Computed values

Task: estimate the TASK result for hydrogen interstitial close to the amorphous La2O3/amorphous SiO2 interface (in amorphous La2O3, 4.0 Å away from interface 1, relaxed coordination 1 × La + 1 × O in charge state +1 and 3 × La in charge state -1) (remark: one site in one model; shallow levels aren't counted; includes a wider rearrangement of the stack).
Answer: preferred charge state for a Fermi level at the valence band top of amorphous La2O3 1 e and thermodynamically stable charge state for E_F at the a-La2O3 CBM -1 e